Computed values

* GaN(10-10) with coadsorbed NH2 and H, one on each first-layer Ga and N atom, respectively, O atom (bonded to N of the surface) of reacted O3 (split into H2NO (with NH2 from the slab, with no bond to the surface) and O2 (on Ga)), surface coverage 1.01 nm⁻²: PBEsol ΔSCF on r2SCAN+rVV10 geometries (remark: its lab check passed, but had no case like this; other products may be lower; less sure, as electrons probably drifted into a level that the hole pulls down) core-level O 1s binding energy (from the vacuum level of the adsorbate-free surface, calibrated to one measured line) 536.78 eV
* α-cristobalite SiO2(101) with 4.9 single silanols per nm², surface O atom (bonded to Si, and to Cu of the adsorbate; 0.2 Å below the adsorbate-free surface's top heavy atom) beside the adsorbed product of the step O-H* + Cu(hfac)2 → O-Cu(hfac)* + Hhfac, coverage 0.61 per nm²: r2SCAN ΔSCF on r2SCAN+rVV10 geometries (remark: its lab check passed, but had no case like this; the product may have lower forms) core-level O 1s binding energy (from the vacuum level of the adsorbate-free surface, calibrated to one measured line) 536.35 eV, core-level O 1s binding-energy shift (relative to the substrate's own line) -1.62 eV, initial-state part of the O 1s shift (relative to the substrate's own line) -0.64 eV, final-state (screening) part of the O 1s shift (relative to the substrate's own line) -0.98 eV
* hydroxylated anatase TiO2(001), with 4.7 terminal OH per nm², surface O atom (bonded to H, and to C of the adsorbate; accepting an H bond from O, donating an H bond to O; 1.4 Å above the adsorbate-free surface's top heavy atom) beside reacted butanal (turned into C4H9O2 (with OH from the slab, on Ti)), coverage 0.78 per nm²: r2SCAN ΔSCF on r2SCAN+rVV10 geometries (remark: the real surface's full reconstruction is left out; other products may be lower) core-level O 1s binding energy (from the vacuum level of the adsorbate-free surface, calibrated to one measured line) 538.36 eV, core-level O 1s binding-energy shift (relative to the substrate's own line) 2.71 eV, initial-state part of the O 1s shift (relative to the substrate's own line) 0.63 eV, final-state (screening) part of the O 1s shift (relative to the substrate's own line) 2.08 eV
* OH-terminated amorphous HfO2 (6.7 OH nm⁻²), surface O atom (bonded to 2 H and Hf; donating an H bond to O; 1.1 Å below the adsorbate-free surface's top heavy atom) beside reacted SiH3Cl (split into SiH3 (on O) and Cl (on Hf)), surface coverage 0.84 nm⁻²: HSE06 ΔSCF on r2SCAN+rVV10 geometries (remark: its lab check passed, but had no case like this; one small patch, and a learned potential made the glass; other products may be lower) core-level O 1s binding energy (from the vacuum level of the adsorbate-free surface, calibrated to one measured line) 537.90 eV, core-level O 1s binding-energy shift (relative to the substrate's own line) 3.55 eV
* Mo(110)/a-Al2O3/Mo(110) (+6.2 O/nm²), O atom (bonded to 2 Al at 1.70 to 1.72 Å with an angle of 142°; 3.1 Å from the defect's centre; 2.7 Å into the amorphous Al2O3 from the electrode's outer plane) at Si on Mo's site (0.3 Å into the electrode from the electrode's outer plane) in a stack: r2SCAN ΔSCF (remark: atoms' shifts narrowly missed their lab check; one small model of the interface; the stack has a lower, rebuilt form; the oxide's binding energies are probably too high) core-level O 1s binding energy (from the Fermi level, calibrated to one measured line) 530.25 eV
* bare β-Si3N4(0001), O atom (bonded to C, and to Si of the surface; one of 2 alike) of intact adsorbed Mo(CO)6, coverage 0.67 per nm²: HSE06 ΔSCF on r2SCAN+rVV10 geometries (remark: its lab check passed, but had no case like this; the surface is metastable, as it has a lower form; at best metastable, as a reacted form is lower) core-level O 1s binding energy (from the vacuum level of the adsorbate-free surface, calibrated to one measured line) 538.03 eV
* hydroxylated monoclinic ZrO2(001) surface (7.5 bridging OH/nm²), surface O atom (bonded to H and 2 Zr, and to Al of the adsorbate; 0.1 Å above the adsorbate-free surface's top heavy atom) beside the adsorbed product of the step O-H* + AlMe2Cl → O-AlMeCl* + CH4, surface coverage 0.93 nm⁻²: PBEsol ΔSCF on r2SCAN+rVV10 geometries (remark: its lab check passed, but had no case like this; the product may have lower forms) core-level O 1s binding energy (from the vacuum level of the adsorbate-free surface, calibrated to one measured line) 537.14 eV, core-level O 1s binding-energy shift (relative to the substrate's own line) 2.01 eV
* AlN(10-10) with coadsorbed OH and H, one on each first-layer Al and N atom, respectively, surface O atom (bonded to H and Al, and to Al of the adsorbate; donating an H bond to O; level with the adsorbate-free surface's top heavy atom) beside intact adsorbed AlMe2Cl, surface coverage 1.08 nm⁻²: r2SCAN ΔSCF on r2SCAN+rVV10 geometries (remark: its lab check passed, but had no case like this; the surface is metastable, as it has a lower form) core-level O 1s binding energy (from the vacuum level of the adsorbate-free surface, calibrated to one measured line) 537.20 eV
* bare Ir(111) surface, O atom (bonded to C; O-C 1.14 Å; one of 2 alike) of intact adsorbed dicobalt hexacarbonyl tert-butylacetylene, surface coverage 0.63 nm⁻²: RPBE ΔSCF on r2SCAN+rVV10 geometries (remark: its lab check passed, but had no case like this; partly dissociated, with a bond stretched by over 18%; at best metastable, as a reacted form is lower; a charge-transfer final state, so the main line may lie higher) core-level O 1s binding energy (from the Fermi level, calibrated to one measured line) 532.26 eV
* TiN(111) slab capped by a complete O plane in place of the next N plane, with one O–H bond per three capping O atoms, surface O atom (bonded to 3 Ti, and to Si of the adsorbate; 0.1 Å above the adsorbate-free surface's top heavy atom) beside the adsorbed product of the step O-H* + SiH3(NiPr2) → O-SiH3* + HNiPr2, surface coverage 1.08 nm⁻²: PBEsol ΔSCF on r2SCAN+rVV10 geometries (remark: its lab check passed, but had no case like this; an idealized termination; the product may have lower forms) core-level O 1s binding energy (from the Fermi level, calibrated to one measured line) 531.96 eV
* Si(100)-(2×1), with one NH2 and one H on each dimer, and every NH2 on the same side of the row, O atom (in CO2; bonded to C) of reacted CO2 (inserted into a surface Si-Si bond), coverage 0.85 per nm²: r2SCAN ΔSCF on r2SCAN+rVV10 geometries (remark: other products may be lower; less sure, as electrons probably drifted into a level that the hole pulls down) core-level O 1s binding energy (from the vacuum level of the adsorbate-free surface, calibrated to one measured line) 535.26 eV
* bare Pt(111) surface, O atom (bonded to O, and to 2 Pt of the surface) of intact adsorbed O2, surface coverage 0.94 nm⁻²: r2SCAN ΔSCF on r2SCAN+rVV10 geometries core-level O 1s binding energy (from the Fermi level, calibrated to one measured line) 531.30 eV
* hydroxylated β-Ga2O3(010) (5.8 terminal OH/nm², 5.8 bridging OH/nm²), surface O atom (bonded to 2 Ga, and to Ga of the adsorbate; 2.1 Å below the adsorbate-free surface's top heavy atom) beside the adsorbed product of the step O-GaMe2* → O-Ga(CH2)* + CH4 (earlier: GaMe3 binds at O-H and loses Me as CH4), surface coverage 0.73 nm⁻²: HSE06 ΔSCF on r2SCAN+rVV10 geometries (remark: its lab check passed, but had no case like this; the product may have lower forms) core-level O 1s binding energy (from the vacuum level of the adsorbate-free surface, calibrated to one measured line) 535.88 eV, core-level O 1s binding-energy shift (relative to the substrate's own line) 0.12 eV
* clean bixbyite Y2O3(111) surface, O atom (in CH3O; bonded to C, and to 2 Y of the surface) of reacted MeOH (split into CH3O (on Y) and H (on O)), surface coverage 0.52 nm⁻²: PBEsol ΔSCF on r2SCAN+rVV10 geometries (remark: its lab check passed, but had no case like this; other products may be lower) core-level O 1s binding energy (from the vacuum level of the adsorbate-free surface, calibrated to one measured line) 535.73 eV, core-level O 1s binding-energy shift (relative to the substrate's own line) 1.68 eV
* hydroxylated wurtzite ZnO(10-10) bearing terminal OH, bridging OH and H2O at 3.0, 3.0 and 3.0 per nm² respectively, surface O atom (bonded to Zn, and to Si of the adsorbate; accepting 2 H bonds from O; 0.1 Å above the adsorbate-free surface's top heavy atom) beside the adsorbed product of the step O-H* + SiH2Cl2 → O-SiH2Cl* + HCl, surface coverage 0.75 nm⁻²: HSE06 ΔSCF on r2SCAN+rVV10 geometries (remark: its lab check passed, but had no case like this; the product may have lower forms) core-level O 1s binding energy (from the vacuum level of the adsorbate-free surface, calibrated to one measured line) 535.73 eV, core-level O 1s binding-energy shift (relative to the substrate's own line) 0.78 eV
* bare Cu(111) surface, O atom (bonded to H and Si, and to Cu of the surface) of intact adsorbed SiMe3(OH), surface coverage 1.14 nm⁻²: PBEsol ΔSCF on r2SCAN+rVV10 geometries (remark: its lab check passed, but had no case like this) core-level O 1s binding energy (from the Fermi level, calibrated to one measured line) 532.32 eV
* pristine surface of amorphous Al2O3, surface O atom (bonded to 2 Al, and to In of the adsorbate; 0.5 Å below the adsorbate-free surface's top heavy atom) beside intact adsorbed InMe3, surface coverage 0.90 nm⁻²: HSE06 ΔSCF on r2SCAN+rVV10 geometries (remark: its lab check passed, but had no case like this; one small patch, and a learned potential made the glass; partly dissociated, with a bond stretched by over 18%; at best metastable, as a reacted form is lower) core-level O 1s binding energy (from the vacuum level of the adsorbate-free surface, calibrated to one measured line) 536.22 eV, core-level O 1s binding-energy shift (relative to the substrate's own line) -0.60 eV
* amorphous Al2O3 capacitor with TaN(001) electrodes and 4.8 excess O atoms per nm², O atom (bonded to 3 Al at 1.77 to 2.11 Å; 2.1 Å from the defect's centre; 3.4 Å into the amorphous Al2O3 from the electrode's outer plane) at an O vacancy (2.0 Å into the amorphous Al2O3 from the electrode's outer plane) in a stack: r2SCAN ΔSCF (remark: atoms' shifts narrowly missed their lab check; one small model of the interface; the stack has a lower, rebuilt form; includes a wider rearrangement of the stack; the oxide's binding energies are probably too high) core-level O 1s binding energy (from the Fermi level, calibrated to one measured line) 532.00 eV
* Ge(100)-(2×1):H,OH with one of each on every dimer and all OH along the same edge of the row, surface O atom (bonded to H, and to C of the adsorbate; donating an H bond to O; 0.7 Å above the adsorbate-free surface's top heavy atom) beside reacted hexafluoroacetylacetone (enol) (turned into C5H3F6O3 (with OH from the slab, on Ge)), surface coverage 0.78 nm⁻²: r2SCAN ΔSCF on r2SCAN+rVV10 geometries (remark: its lab check passed, but had no case like this; other products may be lower) core-level O 1s binding energy (from the vacuum level of the adsorbate-free surface, calibrated to one measured line) 537.29 eV
* hydroxylated hexagonal La2O3(0001) (10.0 OH/nm²), O atom (in C2H3O2; bonded to C, and to 2 La of the surface; accepting an H bond from O) of the adsorbed product of the step OH* + AcOH → OAc* + H2O, surface coverage 0.83 nm⁻²: HSE06 ΔSCF on r2SCAN+rVV10 geometries (remark: its lab check passed, but had no case like this; one of several forms of this termination; the surface is metastable, as it has a lower form; the product may have lower forms; a little less sure, as it converged slowly) core-level O 1s binding energy (from the vacuum level of the adsorbate-free surface, calibrated to one measured line) 535.60 eV
* TiN(001)/m-ZrO2(010)/TiN(001) (+5.5 O/nm²), O atom (bonded to 2 Ti at 1.94 to 2.07 Å and 1 Zr at 2.01 Å; 2.7 Å from the defect's centre; 1.7 Å into the monoclinic ZrO2(010) from the electrode's outer plane) at F on O's site (2.0 Å into the monoclinic ZrO2(010) from the electrode's outer plane) in a stack: PBEsol ΔSCF on r2SCAN geometries (remark: atoms' shifts narrowly missed their lab check; one small model of the interface; the oxide's binding energies are probably too high) core-level O 1s binding energy (from the Fermi level, calibrated to one measured line) 529.97 eV
* hydroxylated rutile SnO2(110) slab, 4.7 terminal OH and 4.7 μ-OH per nm², O atom (in HO2; bonded to H and O; accepting an H bond from O, donating an H bond to O) of the adsorbed product of the step OH* + H2O2 → OOH* + H2O, surface coverage 0.78 nm⁻²: r2SCAN ΔSCF on r2SCAN+rVV10 geometries (remark: its lab check passed, but had no case like this; the product may have lower forms) core-level O 1s binding energy (from the vacuum level of the adsorbate-free surface, calibrated to one measured line) 538.48 eV, core-level O 1s binding-energy shift (relative to the substrate's own line) 2.48 eV, initial-state part of the O 1s shift (relative to the substrate's own line) 1.24 eV, final-state (screening) part of the O 1s shift (relative to the substrate's own line) 1.24 eV
* OH-terminated amorphous Ta2O5 (4.7 OH nm⁻²), surface O atom (bonded to Ta, and to Hf of the adsorbate; 1.0 Å below the adsorbate-free surface's top heavy atom) beside the adsorbed product of the step O-H* + O-Hf(NMe2)3* → (O)2Hf(NMe2)2* + HNMe2 (earlier: Hf(NMe2)4 binds at O-H and loses NMe2 as HNMe2), surface coverage 0.79 nm⁻²: HSE06 ΔSCF on r2SCAN+rVV10 geometries (remark: its lab check passed, but had no case like this; one small patch, and a learned potential made the glass; the surface is metastable, as it has a lower form; the product may have lower forms) core-level O 1s binding energy (from the vacuum level of the adsorbate-free surface, calibrated to one measured line) 534.62 eV, core-level O 1s binding-energy shift (relative to the substrate's own line) -0.69 eV
* OH-terminated amorphous InGaZnO4 (6.9 OH nm⁻²), surface O atom (bonded to Ga, and to Si of the adsorbate; 0.4 Å above the adsorbate-free surface's top heavy atom) beside the adsorbed product of the step O-SiCl3* + H2O → O-SiCl2(OH)* + HCl (earlier: SiCl4 binds at O-H and loses Cl as HCl), surface coverage 0.86 nm⁻²: r2SCAN ΔSCF on r2SCAN+rVV10 geometries (remark: its lab check passed, but had no case like this; one small patch, and a learned potential made the glass; the surface is metastable, as it has a lower form; the product may have lower forms) core-level O 1s binding energy (from the vacuum level of the adsorbate-free surface, calibrated to one measured line) 536.28 eV, core-level O 1s binding-energy shift (relative to the substrate's own line) 1.74 eV, initial-state part of the O 1s shift (relative to the substrate's own line) 0.48 eV, final-state (screening) part of the O 1s shift (relative to the substrate's own line) 1.26 eV
* fluorinated bixbyite In2O3(111), with 3.4 bridging F per nm², O atom (in C5HF6O2; bonded to C, and to In of the surface; one of 2 alike) of reacted hexafluoroacetylacetone (enol) (split into C5HF6O2 (on In) and H (on O)), coverage 0.56 per nm²: r2SCAN ΔSCF on r2SCAN+rVV10 geometries (remark: its lab check passed, but had no case like this; other products may be lower) core-level O 1s binding energy (from the vacuum level of the adsorbate-free surface, calibrated to one measured line) 537.70 eV, core-level O 1s binding-energy shift (relative to the substrate's own line) 2.31 eV, initial-state part of the O 1s shift (relative to the substrate's own line) 1.31 eV, final-state (screening) part of the O 1s shift (relative to the substrate's own line) 1.00 eV
* bare, distorted (100) surface of cubic TaN, O atom (bonded to O, and to Ta of the surface; one of 2 alike) of intact adsorbed O3, surface coverage 0.65 nm⁻²: PBEsol ΔSCF on r2SCAN+rVV10 geometries (remark: its lab check passed, but had no case like this; the thin slab distorts; the surface is metastable, as it has a lower form; the slab is probably too thin, so it may be 0.4 eV off; at best metastable, as a reacted form is lower) core-level O 1s binding energy (from the Fermi level, calibrated to one measured line) 531.35 eV
* clean In0.5Ga0.5As(110) slab, O atom (bonded to Mo, and to Ga of the surface) of intact adsorbed MoO2Cl2, surface coverage 0.69 nm⁻²: r2SCAN ΔSCF on r2SCAN+rVV10 geometries (remark: its lab check passed, but had no case like this; the alloy is an ordered stand-in; less sure, as electrons probably drifted into a level that the hole pulls down) core-level O 1s binding energy (from the vacuum level of the adsorbate-free surface, calibrated to one measured line) 535.89 eV
* bare Ru(0001) surface, O atom (bonded to H and C, and to Ru of the surface; donating an H bond to O) of intact adsorbed 2,2,6,6-tetramethyl-3,5-heptanedione (enol), surface coverage 0.63 nm⁻²: PBEsol ΔSCF on r2SCAN+rVV10 geometries (remark: its lab check passed, but had no case like this) core-level O 1s binding energy (from the Fermi level, calibrated to one measured line) 532.07 eV